Simulation summary

r²SCAN+rVV10 with HSE06 band edges gives a ZnGeP<sub>2</sub>(101)/CuAlSe<sub>2</sub>(101) heterostructure, fit 2 (remark: this method missed its lab check) a valence offset (film less substrate) of 0.40 eV and a conduction offset (film less substrate) of -0.04 eV.